r2SCAN+rVV10 gives the reaction O-H* + O-GaEt2* → (O)2GaEt* + C2H6 (later ligand exchange; following O-H* + GaEt3 → O-GaEt2* + C2H6; the grafted Ga is bonded to one O and one OH of the surface) on hydroxylated rutile SnO₂(110) with 4.7 terminal OH and 4.7 bridging OH per nm² (surface cell area 1.29 nm²) (remark: not checked against measurements; sensitive to the slab's thickness) an energy of reaction to the separated products, best of the sites examined of 0.21 eV. ωB97X-D3(BJ) gives the transition state of the gas-phase silylation VCl4 + SiH4 → V(SiH3)Cl3 + HCl (doublet path) a length of the forming H–Cl bond of 1.48 Å and a MBO of the forming H–Cl bond of 0.49. r2SCAN+rVV10 predicts that a surface Hf atom (bonded to 4 O and 2 F, and to F of the adsorbate; 3.3 Å below the adsorbate-free surface's top heavy atom) beside intact adsorbed MoF6 on a-HfO₂ with F coverage of 6.7 nm⁻² (0.84 nm⁻² coverage) (remark: one small patch, and a learned potential made the glass; the surface is metastable, as it has a lower form; a bond of the surface opens) has a min. Hf-O bond distance of 2.00 Å, a longest Hf–O bond length of 2.77 Å, a min. Hf-F bond distance of 2.08 Å, a longest Hf–F bond length of 2.13 Å and a Hf–F(ads) bond length of 2.10 Å. r2SCAN on r2SCAN+rVV10 geometries gives HfS₂, P-3m1 phase, with 2.08% of S replaced by As (6.2 × 10^20 cm^-3) (neutral dopants periodically arranged in the layered bulk, cell fixed to the undoped r2SCAN+rVV10 one, spin-orbit interaction omitted) (remark: not checked against measurements; the valence band edge is ill-defined) a calculated centroid of the second-lowest minority-spin impurity band in the band gap, measured from the valence band maximum of 0.63 eV, a calculated E_bottom of the second-lowest minority-spin in-gap impurity band measured from the VBM of 0.56 eV, a calculated top of the second-lowest minority-spin impurity band in the gap above the valence band edge of 0.69 eV, a filling of the second-lowest minority-spin impurity band in the gap of 0.0 %, a share of the second-lowest minority-spin impurity band in the gap residing on As of 33 % and a fraction of the second-lowest minority-spin in-gap impurity band localized on the neighbors of As of 21 %.